DFT results

Formula; System; measured; Theory; Calculated largest eigenvalue gap in the neighborhood of the Fermi level [eV]; Calculated energy gap between occupied and unoccupied states [eV]
wurtzite-stannite copper cadmium germanium sulfide; Br_S (site 2 of 3), substitution level 1/16; undoped Cu2CdGeS4 (wurtz-stannite, Pmn21): band gap = 2.0 eV (300 K, average or recommended value); r2SCAN+D3(BJ)-ATM; 0.237; 0.237